gas-phase dissociative electron attachment e⁻ + AlMe2(iPr) → AlMe(iPr) + CH3⁻
functional: r²SCAN-D4//ωB97X-D3(BJ)
remark: not checked against measurements
thermodynamic energy threshold E_thr at 0 K: 3.37 eV

an isolated pair of neutral Te and Xe atoms, lowest electronic state found, spin-unrestricted
functional: scalar-relativistic r²SCAN
net number of unpaired electrons at 1.8 Å: 0.00
net number of unpaired electrons at 2 Å: 0.00
net number of unpaired electrons at 2.2 Å: 0.00
net number of unpaired electrons at 2.4 Å: 0.00
net number of unpaired electrons at 2.6 Å: 0.00
net number of unpaired electrons at 2.8 Å: 0.00

borophosphosilicate glass with three B and two P to 14 Si
functional: r²SCAN+rVV10
remark: the glass is a bond-switching model
mass-to-volume ratio: 2.26 g cm⁻³

the gas-phase dissociative electron attachment e⁻ + HfMe(NMe2) → Hf(NMe2) + CH3⁻
functional: PBE0-D3(BJ)//ωB97X-D3(BJ)
remark: not checked against measurements; the spin-orbit correction may lower a closed shell slightly too much
thermodynamic energy threshold E_thr at 0 K: 3.04 eV

gaseous GaC12H25N2 in the saturated vapor over solid Ga2(C8H15N2)2(Et)4 (C8H15N2 has SMILES CCC(C)N=C1CCC[N-]1), molecular crystal, space group P21/c, 2 formula units per primitive cell, hypothetical packing copied from the Al analogue
functional: r²SCAN-D4//rev-vdW-DF2
remark: the same calculation in rev-vdW-DF2 missed its lab check on differences between like compounds; melting and decomposition are ignored; this method overstates metal-organics' vapor pressures, on average over tenfold
vapour-phase mole fraction at the temperature where the vapour pressure reaches 1 Torr: 1

bare a-InGaZnO4 surface, surface In atom (bonded to 4 O, and to N of the adsorbate; 1.1 Å below the adsorbate-free surface's top heavy atom) beside intact adsorbed Sn(NMe2)4, coverage 0.86 per nm²
functional: r²SCAN ΔSCF on r²SCAN+rVV10 geometries
remark: its lab check passed, but had no case like this; one small patch, and a learned potential made the glass
XPS chemical shift of In 3d5/2 from the substrate component: -0.23 eV
initial-state In 3d5/2 chemical shift referenced to the substrate signal: -0.19 eV
screening component of the substrate-referenced indium 3d5/2 binding-energy shift: -0.04 eV

polar orthorhombic (Pca21) HfO2 with La on 12.5% of the cation sites and W on 6.25% of the cation sites, stress-free, one quasi-random Hf26La4W2O64 cell, uniform polarization reversal with oxygen crossing the cation planes, through Pbcm
functional: LDA
remark: the same calculation in r2SCAN+rVV10 missed its lab check; real films switch at far lower fields
intrinsic coercive field for forward switching, from the steepest slope of the energy path: 18.4 MV/cm
Ec,int from the path's maximum slope, backward direction: 19.9 MV/cm

substitutional H on an O site in amorphous indium gallium oxide (In/Ga = 1/1), 24 sampled sites that can trap electrons, Fermi level at the conduction band minimum
functional: HISS
remark: a learned potential made the glass; not checked against measurements
fraction of sites with stable charge state +1: 92 %
fraction of sites with stable charge state -1: 8 %

(10-10) surface of fluorinated wurtzite-type ZnO, 11.9 F atoms/nm², ligand transfer F* + SiHCl(CH3)2 → Cl* + SiHF(CH3)2, which hands Cl to a top Zn atom (originally bonded to 4 F and 1 O), 1.34 nm² cell
functional: HSE06-D3(BJ)//r²SCAN+rVV10
remark: r2SCAN+rVV10 missed its lab check on barriers; a lower path may exist; the surface is metastable, as it has a lower form
energy barrier from the adsorbed state: 0.55 eV
energy of the transition state relative to the isolated reactants: -0.03 eV
reverse reaction barrier with the products still adsorbed: 0.94 eV
overall energy barrier, desorption included (largest energy rise from any state to any later state): 0.55 eV

La_Hf at the 180° domain wall on (100) in polar orthorhombic HfO2 (space group Pca2_1), with the tetragonal pattern kept and the polar layers in register, charge -1, defect at (0, 0, 0) of the non-polar parent's cell, one defect per 51 Å² of wall
functional: PBEsol on r²SCAN+rVV10 geometries
remark: not checked against measurements; uncorrected for its images' field, which can attract the wall
abs(ΔE) between the two domains: 0.007 eV

MgAl2O4 spinel in Fd-3m, N on O's site, with the pure elements as reservoirs
functional: HSE
remark: not checked against measurements
formation energy (EF = Eg/2): 5.37 eV
most stable charge state with the Fermi level at midgap: -1 e
formation energy E_f of the defect with charge +4 for a Fermi level at the top of the valence band: 1.56 eV
formation energy E_f of the defect with charge +3 for a Fermi level at the top of the valence band: 2.32 eV
formation energy E_f of the defect with charge +2 for a Fermi level at the top of the valence band: 3.33 eV
formation energy E_f of the defect with charge +1 for a Fermi level at the top of the valence band: 4.69 eV

epitaxial Ta strained to the in-plane lattice of Al(111)
functional: GGA-PBEsol
remark: the same calculation in r2SCAN+rVV10 missed its lab check on wetting
ΔEf (ML 1) per atom vs. unstrained bulk metal, negative for wetting: 0.82 eV
ΔE per atom for adding monolayer 2 from unstrained bulk metal: 0.00 eV
ΔE per atom for adding monolayer 3 from unstrained bulk metal: 0.17 eV
excess surface energy of the monolayer-covered substrate over the bare substrate, bulk-metal reference: 1.88 J/m^2
Eb per atom at 1 ML vs. free atoms (positive = bound): 8.12 eV
energy of the substrate-capped first monolayer relative to the uncapped overlayer, per film atom: -0.98 eV

gaseous Ni(NH2)⁻, triplet, anion of: amidonickel
functional: ωB97M-V//ωB97X-D3(BJ)
remark: the singlet is spin-contaminated, so the true gap is probably about twice this; a ground state's spin is unsure
singlet–triplet electronic energy gap (ES − ET): 0.16 eV

nonpolar orthorhombic Pbcn Hf0.5Zr0.5O2 co-doped with 6.25% Gd on the cation sublattice and 3.12% F on the anion sublattice, stress-free, one quasi-random Hf15Zr15Gd2O62F2 cell
functional: GGA-PBEsol
remark: not checked against measurements
energy relative to the polar o-phase (Pca2_1): 90.4 meV per formula unit

Si4O5N2 film on the Si(001) substrate, Si atom (bonded to 1 O at 1.64 Å and 3 Si at 2.31 to 2.36 Å; bonded to the added O; 2.1 Å into the Si from the interface) at interstitial O (charge 0; 0.9 Å into the Si from the interface) in a stack
functional: PBEsol ΔSCF on HSE06 geometries
remark: atoms' shifts narrowly missed their lab check; one small model of the interface; the frozen core made Si's shifts 12% too large in test molecules
Si 2p core-level shift relative to the mean binding energy inside defect-free Si: 0.72 eV
initial-state part of ΔEB(Si 2p) w.r.t. the mean EB of interior sites in the Si with the defect absent: 0.38 eV
final-state shift ΔEFS(Si 2p) from the mean line inside defect-free Si: 0.34 eV

carbon-doped oxide (SiCOH) with one CH3 for every three Si (amorphous Si30C10O55H30 model), one NH3 molecule, at one cell's bottleneck, in a ring of 13 Si and 13 O atoms, centred 1.11 Å from the nearest atom of the undisturbed glass, closest contact H to H 2.08 Å, at the transition state
functional: r²SCAN+rVV10
remark: the glass is a bond-switching model; a lower path may be missing; the top is approximate, as no saddle converged
highest harmonic vibrational wavenumber of the guest in the rigid glass: 3590 cm⁻¹
2nd highest guest harmonic frequency in the frozen-host approximation: 3580 cm⁻¹
3rd highest harmonic eigenfrequency of the guest with the glass immobilised: 3470 cm⁻¹
harmonic vibrational frequency of the guest's 4th highest mode with the glass atoms frozen: 1650 cm⁻¹
harmonic vibrational frequency of the guest's 5th highest mode with the glass atoms frozen: 1640 cm⁻¹
harmonic vibrational frequency of the guest's 6th highest mode with the glass atoms frozen: 1090 cm⁻¹

elementary step Si3H8* + * → SiH3SiH2SiH2* + H* on NbSi2(10-12) with Si termination
functional: harmonic transition-state theory on optB88-vdW//rev-vdW-DF2
remark: the same calculation in rev-vdW-DF2 missed its lab check on barriers; it probably has a faster way to split
log10 k_fwd (s⁻¹) at 200 °C: 12.7
log10 k_fwd (s⁻¹) at 300 °C: 12.8
log10 k_fwd (s⁻¹) at 400 °C: 12.8
log10(k_rev/s⁻¹) at 300 °C, per site at unit coverages: 5.3
log10 of the reactive sticking coefficient at 300 °C: 0.0

non-crystalline SiO2 with 4.1 surface OH groups per square nanometer, reaction O-H* + MoO2Cl2 → O-MoO2Cl* + HCl at a full inhibitor layer of butyl(dimethylamino)dimethylsilane (bound by SiMe2(nBu)(NMe2) + H* → SiC6H15* + C2H7N; 2.1 per nm²), 1.45 nm² cell, gas at 10 Pa
functional: transition-state theory on optB88-vdW//r²SCAN+rVV10
remark: not checked against measurements; one patch of a glass that a learned potential made; the slab has a lower form; with estimated vibrations
activation energy for reaction out of the adsorbed state from the Arrhenius equation at 400 °C: 0.91 eV
log k (base 10, k in s⁻¹) for the surface reaction from the adsorbed state at 400 °C: 5.5
decadic logarithm of the reverse reaction rate constant, k in s⁻¹, at 400 °C: 10.4
log10 γ (γ = reaction probability per collision) at 400 °C: -7.0

third intermediate in the aqueous cleavage of the Zr-O bond of Zr(OH)3-OZr(OH)3 (a cluster model of ZrO2) by H3PO4, 3 further explicit waters, etchant at 1 mol/L, a path on which the metal first binds the new group; at this point: with the bond whole and a new group other than water on the metal
functional: B3LYP-D4/C-PCM
Zr(central)–O(leaving) bond length: 2.142 Å

sulfur replacing nickel at a Σ5 (210)[001] symmetrical tilt boundary in CsCl-structured NiAl, 1.36 solute atoms per nm²
functional: PBEsol + Landauer transport
remark: the same calculation in r2SCAN missed its lab check on pure metals' clean boundaries; may not be converged
added area-specific resistance vs. the undoped boundary: 0.222 fΩ m²
RA: 1.01 fΩ m²
⟨R⟩, average electron reflection probability: 50.7 %
ballistic Landauer conductance per unit area: 0.5042 ×10¹⁵ S/m²

clean GaAs(110) surface, C atom (bonded to H and 2 C; one of 3 alike) of intact adsorbed pyridine, coverage 0.74 per nm²
functional: r²SCAN ΔSCF on r²SCAN+rVV10 geometries
remark: not checked against measurements
initial-state part of the C 1s shift (relative to C bonded to H and 2 C in gaseous pyridine, 1.39 and 1.39 Å from its heavy neighbours): 1.48 eV

ScCp2Cl* + AlH2* → ScCp2* + AlH2Cl* on the Al/Sc-terminated Al3Sc(111) surface
functional: harmonic transition-state theory on RPBE//rev-vdW-DF2
log10 of the forward rate coefficient in s⁻¹ per surface site at 200 °C, for unit coverages of the reactants: 4.3
log10 of the forward rate coefficient in s⁻¹ per surface site at 300 °C, for unit coverages of the reactants: 5.8
log10 of the forward rate coefficient in s⁻¹ per surface site at 400 °C, for unit coverages of the reactants: 6.8
log10(k_rev/s⁻¹) at 300 °C, per site at unit coverages: 10.8

amorphous Si3N4 with 4.3 NH2 and 4.3 NH per 100 Å² of surface, reaction C4H7O2* + H* → nPrCOOH at a full inhibitor layer of butanoic acid (bound by nPrCOOH + NH2* → C4H7O2* + NH3; 4.3 per nm²), 1.16 nm² cell
functional: ωB97M-V//r²SCAN+rVV10
remark: r2SCAN+rVV10 missed its lab check on layers' densities and losses; its edge-sharing tetrahedra may be unusually reactive; one patch of a glass that a learned potential made; the slab has a lower form
reaction energy ΔE, products in the adsorbed state: 2.63 eV
energy of reaction to the separated products: 4.50 eV
desorption energy E_des of the gas-phase product: 1.87 eV

c-silicon, Ag_Si, charge -1, spin 1, about C3v symmetry, nucleus: Si with 3 Si at 2.32 to 2.35 Å and 1 Ag at 2.46 Å, 2.46 Å from the atom with the most spin, mean of 3 alike
functional: DD-PBE0 on HSE06 geometries
remark: the ground state is unsure
atomic spin population (Voronoi partitioning): 0.269 electrons

gas-phase ion-pair formation e⁻ + FeMe → Fe⁺ + CH3⁻ + e⁻
functional: PBE0-D3(BJ)//ωB97X-D3(BJ)
remark: not checked against measurements; a ground state's spin is unsure
thermodynamic energy threshold E_thr at 0 K: 9.66 eV

ZrSi2 in Cmcm, interstitial Cl
functional: RPBE
remark: not checked against measurements; a host atom left its site as it relaxed
relative formation energy of Cl (most stable site = 0) under extreme Zr-rich conditions, at which a native defect forms at no energy cost: 3.37 eV
relative formation energy of Cl (most stable site = 0) under extreme Si-rich conditions, at which a native defect forms at no energy cost: 1.90 eV
ΔEf relative to the most stable Cl site (midpoint chemical potentials): 2.64 eV

p(2×2)-O/Ir(111) (0.25 ML, fcc hollow), O atom (bonded to H and C, and to Ir of the surface; donating an H bond to O) of intact adsorbed acetylacetone (enol), coverage 0.98 per nm²
functional: r²SCAN ΔSCF on r²SCAN+rVV10 geometries
remark: its lab check passed, but had no case like this; a bond of the surface opens
Fermi-referenced O 1s XPS binding energy calibrated to a single measured peak: 531.45 eV

aqueous-phase Si–O bond scission in the SiO2 model cluster Si(OSiH3)(OH)2-OSiH3 by H2O with the assistance of H2PO4⁻, 3 further explicit waters, etchant at 1 mol/L, associative path
functional: LC-ωPBE-D3(BJ)/SMD//B3LYP-D4
remark: this method missed its lab check; in ωB97M-V/SMD it lies below a neighboring minimum, so is no barrier from that side
ΔG of TS2 vs. separated reactants (H transfer, 25 °C): 52.7 kJ/mol

YNi2Ge2 in No. 139, (110) top surface, current in that plane and perpendicular to [1-11], single crystal with fully diffuse surfaces
functional: r²SCAN + a Boltzmann size-effect model
remark: not checked against measurements; its bulk resistivity comes from a calculation that missed its lab check
square-wire resistivity at 295 K and 5 nm linewidth: 51.4 μΩ-cm
square-wire resistivity at 295 K and 10 nm linewidth: 38.4 μΩ-cm
square-wire resistivity at 295 K and 20 nm linewidth: 31.7 μΩ-cm

gaseous WO(OH)⁻, triplet, anion of: hydroxooxotungsten
functional: ωB97M-V//ωB97X-D3(BJ)
remark: the singlet is spin-contaminated, so the true gap is probably about twice this; a ground state's spin is unsure
singlet–triplet electronic energy gap (ES − ET): 0.36 eV

aqueous ligand exchange [Fe(H2O)6]³⁺ + C4H4O5²⁻ → [Fe(C4H4O5)(H2O)4]⁺ + 2 H2O, ligand, in any protonation state: L-malate
functional: r²SCAN-D4/SMD//B3LYP-D4 with no outer waters
remark: the same calculation in ωB97M-V/SMD missed its lab check; the method's mean absolute error on like measurements is 8.8 log units
log10 of the association constant at 25 °C: 31.2

elementary step CHCHCHCHCHO* + O* → CHCHCCHCHO* + OH* on Ru(0001)
functional: harmonic transition-state theory on optB88-vdW//rev-vdW-DF2
remark: the same calculation in rev-vdW-DF2 missed its lab check on barriers
log10 of the forward rate coefficient in s⁻¹ per surface site at 200 °C, for unit coverages of the reactants: -1.6
log10 of the forward rate coefficient in s⁻¹ per surface site at 300 °C, for unit coverages of the reactants: 1.0
log10 of the forward rate coefficient in s⁻¹ per surface site at 400 °C, for unit coverages of the reactants: 2.9
log10(k_rev/s⁻¹) at 300 °C, per site at unit coverages: 4.4